First-principles data

Cs2LiCr3F10 [P-1, No. 2] by r²SCAN+U => heat of formation -2.96 eV atom⁻¹
HfZrIr [Fmmm, No. 69] by r²SCAN => heat of formation -0.74 eV atom⁻¹
Lu6VSb2 [P-62m] by r²SCAN => heat of formation -0.56 eV atom⁻¹
NaNdO2 [I41/amd] by r²SCAN => heat of formation -2.89 eV atom⁻¹
CaCdSi2O4(OH)4 [P1, No. 1] by GGA-PBEsol => heat of formation -2.05 eV atom⁻¹
δ-AuSn by r²SCAN => heat of formation -0.13 eV atom⁻¹ [observed: formation enthalpy -30.45 kJ/mol (Δ, 273 K)]
RbLi3F4 [P-62c] by r²SCAN0 => heat of formation -3.11 eV atom⁻¹
post-perovskite CaPtO3 by r²SCAN+rVV10 => heat of formation -1.85 eV atom⁻¹
RhAl2 [Pnma, No. 62] by r²SCAN => heat of formation -0.83 eV atom⁻¹
WRe2C [P3m1, No. 156] by r²SCAN => heat of formation 0.00 eV atom⁻¹
LaNiAsN [P4/nmm, No. 129] by r²SCAN => heat of formation -0.82 eV atom⁻¹
2H-WTe2 [P63/mmc], no spin by r²SCAN+rVV10 => heat of formation -0.08 eV atom⁻¹ [observed: WTe2 (Pmn21): formation enthalpy -38 kJ/mol (single crystal, 298.15 K, fluorine combustion calorimetry)]
WMoTe4 [P-6m2, No. 187] by r²SCAN => heat of formation -0.20 eV atom⁻¹
Ta4CN3 [Pm-3m, No. 221] by r²SCAN => heat of formation -0.91 eV atom⁻¹
Ca2Zr3O8 [P21, No. 4] by r²SCAN => heat of formation -3.59 eV atom⁻¹
Cs2LiCeBr6 [Fm-3m, No. 225] by r²SCAN+rVV10 => heat of formation -2.08 eV atom⁻¹
Sm2Mg7Sb7 [P-3m1, No. 164] by r²SCAN => heat of formation -0.67 eV atom⁻¹
Zr5N4Se4 [P2/m, No. 10] by r²SCAN => heat of formation -1.76 eV atom⁻¹
CsPdAgAs2 [P21/m, No. 11] by r²SCAN => heat of formation -0.27 eV atom⁻¹
Cs2ThF6 [Imm2, No. 44] by HSE06 => heat of formation -3.65 eV atom⁻¹
Bi4TeS2 [R3m, No. 160] by GGA-PBEsol => heat of formation -0.23 eV atom⁻¹
K6NiCrS6 [Cm, No. 8] by r²SCAN => heat of formation -1.16 eV atom⁻¹
ZrMnNi2 [Fm-3m] by r²SCAN => heat of formation -0.31 eV atom⁻¹
TlAgTe [P63/mmc, No. 194] by r²SCAN+rVV10 => heat of formation -0.22 eV atom⁻¹ [observed: TlAgTe (Pnma): formation enthalpy -63.6 kJ/mol (298 K, EMF)]